Calculated properties

We ran HSE06 on an added Ga atom (bonded to 3 Ga at 2.38 to 2.49 Å and 1 Al at 2.41 Å; 4.9 Å into the Al0.25Ga0.75As from the interface) at Ga on As's site (charge -1; spin moment 1 μB; 4.9 Å into the Al0.25Ga0.75As from the interface) in a stack of Al0.25Ga0.75As/GaAs(001) with the Al0.25Ga0.75As coherently strained to the substrate (remark: one small model of the interface; the alloy is an ordered stand-in; not converged with the cell's size) and found that its intrinsic-atomic-orbital (IAO) charge of Ga (ground state) is -0.35 e.
We ran ωB97M-V//r²SCAN+rVV10 on the reaction O-Mn(iPr-amd)* + H2S → O-Mn(SH)* + HiPr-amd (co-reactant's ligand exchange; following O-H* + Mn(iPr-amd)2 → O-Mn(iPr-amd)* + HiPr-amd; the grafted Mn is bonded to one O and one OH of the surface; iPr-amd = N,N'-diisopropylacetamidinato) on α-cristobalite SiO2(101) terminated by 4.9 non-geminal single silanol groups per nm² (1.63 nm² cell) (remark: r2SCAN+rVV10 missed its lab check on barriers; a barrierless path may exist; a lower path may exist) and found that its activation barrier (from the adsorbed state) is 0.27 eV, its transition-state energy (relative to the separated reactants) is -0.14 eV, its reverse barrier (from the adsorbed products) is 1.33 eV and its overall barrier (largest rise from any state to a later one, desorption included) is 1.88 eV.
When an O atom (bonded to C; one of 5 alike) of intact adsorbed Mo(CO)6 on clean GaN(10-10) slab (coverage 1.01 per nm²) is calculated with r²SCAN on r²SCAN+rVV10 geometries, the Bader charge of O (ground state) is -1.20 e, the Bader charge of O (with the core hole, counting its charge) is -0.74 e, the adsorbate's gain of Bader electrons with the core hole (which overstates the charge transfer) is 0.27 and the range of the initial-state O 1s shifts over the like atoms (highest less lowest) is 0.55 eV.
We ran B2GP-PLYP-D3(BJ)//ωB97X-D3(BJ) on the gas-phase dissociative ionization e⁻ + Sb(OH)(OiPr)2 → Sb(OH)(OiPr) + OiPr⁺ (rearranged) + 2 e⁻ (remark: not checked against measurements) and found that its thermochemical threshold energy at 0 K is 9.03 eV.
We ran HSE06 on the complex formed by a Mg atom occupying a Si lattice site and F at an interstitial site (Mg_Si–F_i) in 4H-silicon carbide (on the hexagonal site of Si, net spin 0 μB at charge -1 and 1 μB at charge -2, in a metastable form at charge -1) (remark: a lower electronic state was found; one charge is never the lowest (negative U); such values missed their lab check) and found that its relaxation energy (charge -1, from the geometry of charge -2) is 1.68 eV.
When the aqueous cleavage of the Ga-N bond of GaCl2(H2O)-NHGa(OH)2(H2O) (a cluster model of GaN) by H3PO4 (3 further explicit waters, etchant at 1 mol/L, a path on which the metal first binds the new group) is calculated with ωB97M-V/C-PCM//B3LYP-D4 (remark: this method missed its lab check; includes the metal's uptake of water; the metal may hold too few waters; forms with a further bridge, which can be much lower, were left out), the Gibbs energy of the reactant complex relative to the separated reactants (25 °C) is 0.1 kJ/mol, the Gibbs energy of the first transition state relative to the separated reactants (Ga-O forms, 25 °C) is 9.1 kJ/mol, the Gibbs energy of the intermediate relative to the separated reactants (with the bond whole and a new group other than water on the metal, 25 °C) is -14.8 kJ/mol, the Gibbs energy of the second transition state relative to the separated reactants (Ga-N breaks, 25 °C) is 34.8 kJ/mol and the Gibbs energy of the product complex relative to the separated reactants (25 °C) is -50.7 kJ/mol.
When the band of the antisymmetric N-H stretch of hydrogen-bonded NH2 bonded to Si (one mode per cell) at the reacting site after the step N-H* + SiMe3(NMe2) → N-SiMe3* + HNMe2 on β-Si3N4(10-10) with 4.5 NH2 and 4.5 NH per nm² (1.3 nm² cell) is calculated with rev-vdW-DF2 (remark: not checked against measurements; the product may have lower forms), the infrared intensity (per cell, field normal to the surface) is 7.8 km/mol.
When Bi replacing Ag at the coherent twin interface with (111) twin plane in elemental silver (Fm-3m) (relative to its site in the bulk) is calculated with r²SCAN (VASP) (remark: not checked against measurements), the site energy (0.0 Å from the fault's middle, in hexagonal stacking) is -0.028 eV, the site energy (2.4 Å from the fault's middle, in cubic stacking) is -0.016 eV and the site energy (4.8 Å from the fault's middle, in cubic stacking) is -0.001 eV.
When 2H-WSe2 (P63/mmc) with a substitutional P_Se density of 3.2×10²⁰ cm⁻³ (1% of the Se sublattice) (bulk layered crystal, periodic array of neutral dopants, at the undoped r2SCAN+rVV10 lattice, no spin-orbit coupling) is calculated with TASK on r²SCAN+rVV10 geometries (remark: not checked against measurements), the Fermi level below the valence band edge (undoped host with as many holes in rigid bands) is 0.210 eV and the density of states at the Fermi level (undoped host with as many holes in rigid bands) is 2.4e+21 per eV per cm³.
When reacted acetic acid (split into C2H3O2 (with no bond to the surface) and H (on N)) on AlN(10-10) with one NH2 on each surface Al atom and one H on each surface N atom (coverage 1.08 per nm²) is calculated with r²SCAN on r²SCAN+rVV10 geometries (remark: other products may be lower), the shift of the vacuum level by the adsorbate (relative to the adsorbate-free surface) is 0.33 eV.
We ran rev-vdW-DF2 on a bilayer of MoSiGeN4 (N-Ge-N-Mo-N-Si-N from the bottom) on MoSi2N4 sliding from AbBcBbA BcCaCcB to AbBcBbA CaAbAaC stacking (sites lettered from the bottom, anions in capitals, strained to a common lattice) (remark: not checked against measurements) and found that its lattice constant is 2.928 Å, its change in the electrostatic potential step (vacuum above minus below) is -214.1 mV, its switchable 2D polarization (half the magnitude of the change in the vertical dipole per area) is 0.948 pC/m and its peak interlayer shear stress (out of AbBcBbA BcCaCcB stacking) is 538 MPa.
We ran r2SCAN on a free-standing 0.62 nm thick (010) film of TiSi2 (Fddd) (with a the shortest axis and c the longest, 9 atomic layers, both faces Si-terminated and cut 0.72 Å above the next Ti layer, with 4.9 N atoms/nm² adsorbed in an ordered layer on the top face, 300 K, current along [100]) (remark: not checked against measurements; partly reconstructed from the ideal cut) and found that its ballistic conductance per width is 2.33 G₀/nm, its ballistic conductance per cross-sectional area is 0.292 ×10¹⁵ S/m², its ratio to the bulk's ballistic conductance per area is 0.436, its ratio to the bulk's conductivity (at the same constant relaxation time) is 0.211 and its ratio to the clean film's ballistic conductance (along the same crystal direction) is 0.579.
We ran PW6B95-D3(BJ)//ωB97X-D3(BJ) on the gas-phase reaction WO2Cl2 + PH3 → WO2(PH2)Cl + HCl (remark: the same calculation in ωB97M-V missed its lab check on transition metals' reaction enthalpies) and found that its reaction enthalpy at 298 K is 80.9 kJ/mol.
When CH2C(C)OH(ads) → CHC(C)OH(ads) + H(ads) on the Ir(100) surface is calculated with rev-vdW-DF2, the C-H distance in the transition state (breaking bond) is 1.42 Å, the magnitude of the transition state's imaginary frequency (rigid slab) is 622 cm-1, the net Bader charge on the adsorbate in the transition state is -0.31 e and the zero-point correction to the forward barrier is -0.12 eV.
We ran rev-vdW-DF2 on SiHI2_ad on the CoSi(100) facet terminated by both Co and Si and already bearing CH2CHCH2 at a surface density of 3.4 nm⁻² (1.17 nm² cell) (remark: the layer rearranges into a higher form than its reference, and a lower one may exist) and found that its shortest bond from adsorbate I to surface Co is 2.61 Å, its shortest bond from adsorbate I to surface Si is 3.06 Å, its shortest bond from adsorbate Si to surface Co is 2.20 Å, its shortest bond from adsorbate Si to surface Si is 2.89 Å, its longest I-Si bond length within the adsorbate is 2.77 Å and its Si-H bond length within the adsorbate is 1.49 Å.
We ran RPBE//r²SCAN+rVV10 on the etch step PF3(g) → F (on 1 Ge) + PF2 (on 1 Ge) (PF3 breaking its P-F bond) on bare Ge(111), with adatoms and rest atoms (2×2) (1.66 nm² cell) (remark: not checked against measurements; a lower path may exist) and found that its activation barrier (from the adsorbed state) is 1.14 eV, its transition-state energy (relative to the separated reactants) is 1.27 eV, its reverse barrier is 1.10 eV and its overall barrier (largest rise from any state to a later one) is 1.27 eV.
We ran harmonic transition-state theory on RPBE//rev-vdW-DF2 on Si₂Cl₆* → SiCl₂SiCl₃* + Cl* on Br-precovered, Si-terminated TaSi₂(10-12) (6.5 Br/nm²) (1.53 nm² cell) (remark: the barrier may be too high, as the path starts above the reactants' lowest state; the layer rearranges into a higher form than its reference, and a lower one may exist; DFT didn't follow the whole path; may be too fast, as any rise to the separated fragments isn't counted; the reactant is unbound in this method, so this means little) and found that its log10 of the forward rate constant in s⁻¹ (200 °C) is -24.1, its log10 of the forward rate constant in s⁻¹ (300 °C) is -17.8 and its log10 of the forward rate constant in s⁻¹ (400 °C) is -13.3.
When an Ag monomer on Au(100) is calculated with RPBE (remark: the same calculation in r2SCAN+rVV10 missed its lab check on metal adatoms), the adsorption energy from the free atom (negative if bound) is -1.903 eV.
We ran r²SCAN-D4/SMD//B3LYP-D4 with 12 explicit outer waters on aqueous complex formation ([Y(H3SiO4)(H2O)7]^2+ + H3SiO4^- = [Y(H3SiO4)2(H2O)6]^+ + H2O) (ligand, in any protonation state: silicate) (remark: the same calculation in ωB97M-V/SMD missed its lab check; the method's mean absolute error on like measurements is 2.9 log units) and found that its log10 of the binding constant at 25 °C is 5.1.
We ran optB86b-vdW on r²SCAN geometries on Cu migration by the interstitial mechanism in NiSi2 (Fm-3m) (remark: not checked against measurements) and found that its migration barrier (in all three dimensions) is 1.20 eV and its solution energy at the highest saddle (against bulk Cu) is 3.33 eV.
We ran r²SCAN ΔSCF on the O atom (of those within 4 Å) whose 1s level changes most at an O vacancy (charge +2) in a-InZnO (In:Zn = 1:2) (remark: not checked against measurements; a learned potential made the glass; without the cell's charged background, about 0.2 eV higher per unit of positive charge; some sites aren't minima in HSE06; some sites include a lasting rearrangement of the glass) and found that its core-level O 1s binding-energy shift (relative to its element's mean in the defect-free film, mean over the 5 sites where it's bonded to 4 Zn) is 0.54 eV.
When CH3C(CH2)CH3(ads) → CH3C(CH2)CH2(ads) + H(ads) on Al/Cu-terminated θ-CuAl2(101) is calculated with r²SCAN+rVV10//rev-vdW-DF2 (remark: not checked against measurements; the surface itself rearranges), the reaction energy (each species adsorbed separately) is -0.18 eV.
We ran HSE06 on an Y atom occupying a Ti lattice site (YTi) in anatase titania (net spin 1 μB at charge 0 and 0 μB at charge -1) (remark: the same atoms are lower as another defect; from an extrapolated curve; such barriers missed their lab check, and real ones can be far lower) and found that its Marcus capture barrier (electron capture at charge 0) is 0.27 eV.
When Si dangling bond back-bonded to two N and one O near the Si4O5N2/Si(001) interface (1.9 Å into the amorphous Si4O5N2 from interface 1, total charge 0, reaction: Si-F + H2O → Si-OH + HF) is calculated with HISS + transition-state theory with a kT/h prefactor (remark: one path at one site in one model; not checked against measurements), the log10 of the zero-point-corrected forward rate per second (at 125 °C) is -12.1, the log10 of the zero-point-corrected forward rate per second (at 400 °C) is -1.6, the log10 of the zero-point-corrected reverse rate per second (at 125 °C) is -8.7 and the log10 of the zero-point-corrected reverse rate per second (at 400 °C) is 0.4.
We ran ωB97M-V//ωB97X-D3(BJ) on the gas-phase dissociation Hf(SiCl3)(NMe2)3⁻ → Hf(SiCl3)(NMe2)2 + NMe2⁻ (remark: not checked against measurements) and found that its dissociation energy at 0 K is 4.53 eV.
When gaseous HfCl3(OEt) (name: trichloro(ethoxo)hafnium) is calculated with binary-encounter-Bethe (BEB) theory on G0W0 levels//ωB97X-D3(BJ) (remark: not checked against measurements), the peak total electron-impact ionization cross section is 21.3 Å² and the electron energy at the peak of the ionization cross section is 73 eV.
We ran rev-vdW-DF2 on HCl adsorbed on (111)-oriented, Ni/Si-terminated NiSi after prior adsorption of 2.6 H atoms per nm² (1.16 nm² cell) and found that its net Bader charge on the adsorbate is -0.06 e, its work function change on adsorption is 0.29 eV and its highest harmonic wavenumber of the adsorbate is 2568 cm-1.
We ran HSE06 on Sb on P's site in InAlP2 (P-4m2) (remark: a charge may not be stable) and found that its highest stable charge is 1 e and its lowest stable charge is 0.00 e.
When 6 Al(CH3)3 + ZrI4 → ZrAl2 + 4 Al(CH3)2I + 10 CH3 (ZrAl2 solid, all other species gaseous) is calculated with r²SCAN+rVV10//rev-vdW-DF2 (remark: this method missed its lab check, putting depositions too far uphill), the electronic reaction energy is 15.33 eV, the reaction free energy with each gas at 1 bar (200 °C) is 10.02 eV, the reaction free energy with each gas at 1 bar (300 °C) is 9.09 eV and the reaction free energy with each gas at 1 bar (400 °C) is 8.16 eV.
When a surface O atom (bonded to H and Sn, and to In of the adsorbate; donating an H bond to O; 0.1 Å above the adsorbate-free surface's top heavy atom) beside the adsorbed product of the step O-InMe2* + H2O → O-InMe(OH)* + CH4 (earlier: InMe3 binds at O-H and loses Me as CH4) on hydroxylated rutile SnO2(110) with 4.7 terminal and 4.7 bridging OH per nm² (coverage 0.78 per nm²) is calculated with PBEsol ΔSCF on r²SCAN+rVV10 geometries (remark: its lab check passed, but had no case like this; the product may have lower forms), the core-level O 1s binding energy (from the vacuum level of the adsorbate-free surface, calibrated to one measured line) is 537.27 eV and the core-level O 1s binding-energy shift (relative to the substrate's own line) is 1.33 eV.
When a W atom occupying a Ge lattice site (WGe) in tetragonal germanium oxide (net spin 0 μB at charge +2 and 1 μB at charge +1) is calculated with r2SCAN (remark: such barriers missed their lab check, and real ones can be far lower), the classical capture barrier from the configuration-coordinate curves (electron capture at charge +2) is 0.27 eV, the Marcus capture barrier (electron capture at charge +2) is 0.27 eV, the classical capture barrier from the configuration-coordinate curves (hole capture at charge +1) is 0.00 eV and the Marcus capture barrier (hole capture at charge +1) is 0.00 eV.
When a Li atom occupying a Hf lattice site (LiHf) in hafnium diboride (P6/mmm) (rich limits set by the pure elements or spontaneous vacancies, ignoring other compounds) is calculated with r2SCAN (remark: not checked against measurements; may not be converged with the cell's size), the solution energy (Hf-rich, Li from bulk Li) is 2.56 eV and the solution energy (B-rich, Li from bulk Li) is -0.65 eV.